First-principles data

* amorphous CaMgSi$_2$O$_6$ network, reaction Si-O + HF → Si-F + H-O of one molecule with one Si-O bond, at one 1.6 Å bond picked for a low transition state, with the attacked Si bonded to 4 O, and the leaving O to 1 Si and 2 Ca at angles of 94° and 134° to the bond, with the molecule beside it, before it reacts: r²SCAN+rVV10 (remark: a learned potential made the glass; other bonds change too) r(Si_attacked–O_leaving) 1.60 Å, Si(attacked)–F(molecule) distance 3.28 Å, d(F_molecule–H_transferred) 1.13 Å, interatomic distance between the departing O and the migrating H 3.95 Å
* low-density amorphous SiO$_2$, reaction Si-O + H2 → Si-H + H-O of one molecule with one Si-O bond, pre-reaction complex at one 1.62 Å bond chosen for a low-energy transition state, attacked Si bonded to 4 O, leaving O bonded to 2 Si, Si–O–Si angle 129°: r²SCAN+rVV10 (remark: the glass is a bond-switching model) r(Si_attacked–O_leaving) 1.62 Å, d(Si–H) between the attacked atom and the attacking atom from the molecule 3.29 Å, interatomic distance between the reacting molecule's attacking H and the migrating H 0.75 Å, interatomic distance between the departing O and the migrating H 3.20 Å
* FSG dielectric (SiOF) with [F] = 7 at.% (Si$_{36}$F$_8$O$_{68}$), reaction Si-O + H2S → Si-SH + H-O of one molecule with one Si-O bond, at a single Si–O bond (length 1.63 Å) picked for a low-lying product, the Si attacked having 4 O bonded and the O leaving having 2 Si, angled 128° to the bond, molecule beside it, pre-reaction: r²SCAN+rVV10 (remark: the glass is a bond-switching model) r(Si_attacked–O_leaving) 1.63 Å, Si(attacked)–S(molecule) distance 3.77 Å, d(S_molecule–H_transferred) 1.33 Å, interatomic distance between the departing O and the migrating H 3.48 Å
* amorphous Si4O5N2, reaction Si-O + H2 → Si-H + H-O of one molecule with one Si-O bond, at one 1.63 Å bond picked as typical, with the attacked Si bonded to 2 O and 2 N, and the leaving O to 2 Si at an angle of 152° to the bond, with the molecule beside it, before it reacts: r²SCAN+rVV10 (remark: a learned potential made the glass) r(Si_attacked–O_leaving) 1.63 Å, d(Si–H) between the attacked atom and the attacking atom from the molecule 3.76 Å, interatomic distance between the reacting molecule's attacking H and the migrating H 0.75 Å, interatomic distance between the departing O and the migrating H 5.40 Å
* OSG (SiCOH) with one methyl group per three Si atoms (modeled as Si$_{30}$C$_{10}$O$_{55}$H$_{30}$), reaction Si-O + H2S → Si-SH + H-O of one molecule with one Si-O bond, in the product state after cleavage of one typical Si–O bond (length 1.62 Å, Si–O–Si angle 136°, Si center bound to 4 O, departing O to 2 Si): r²SCAN+rVV10 (remark: the glass is a bond-switching model) r(Si_attacked–O_leaving) 3.11 Å, Si(attacked)–S(molecule) distance 2.11 Å, d(S_molecule–H_transferred) 3.41 Å, interatomic distance between the departing O and the migrating H 0.98 Å